Simulation summary

r2SCAN meta-GGA gives CdZn3S2Se2 (space group R3m) (+1.2% biaxial strain in the (11-20) plane) an E_strained − E_unstrained of 2.432 meV/atom and a mean in-plane stress (negative in compression) of 1.432 GPa. AM05 gives ZrSi₂CGe₂ (space group No. 156) an average volume per atom of 16.2 Å^3/atom.